DFT results

Q: What does r²SCAN+rVV10 give for a shorted BaTiO<sub>3</sub>-based FeCAP (P4mm phase, (001) orientation) with Cr(001) electrodes (16 cation planes thick, ending in TiO2 below and BaO above, bcc Cr strained to fit the film, abrupt single-domain model, polarized away from the top interface, reached by spontaneous reversal from the opposite polarity, planes counted from the interface that the polarization points away from) (remark: not checked against measurements)?
A: The density of states at the Fermi level in cation plane 13 is 0.0024 per eV per cation, the density of states at the Fermi level in cation plane 14 is 0.17 per eV per cation, the density of states at the Fermi level in cation plane 15 is 0.011 per eV per cation and the density of states at the Fermi level in cation plane 16 is 0.40 per eV per cation.